1. pyrite-type CuS2: r2SCAN mean voltage with Li down to 0.05 V 1.90 V, capacity for Li down to 0.05 V 945 mAh/g, change of volume with Li down to 0.05 V 131 %
2. MoMnP in Pnma: r2SCAN mean voltage with Li down to 0.05 V 0.55 V, capacity for Li down to 0.05 V 442 mAh/g, change of volume with Li down to 0.05 V 134 %
3. Ti3S4 in C2/m: r2SCAN mean voltage with Li down to 0.05 V 0.81 V, capacity for Li down to 0.05 V 789 mAh/g, change of volume with Li down to 0.05 V 95 %
4. Cu3Ti3S8 in R-3m: r2SCAN mean voltage with Li down to 0.05 V 1.37 V, capacity for Li down to 0.05 V 726 mAh/g, change of volume with Li down to 0.05 V 83 %
5. HfZr3Se6 in C2/m: r2SCAN+rVV10 mean voltage with Li down to 0.05 V 0.82 V, capacity for Li down to 0.05 V 347 mAh/g, change of volume with Li down to 0.05 V 80 %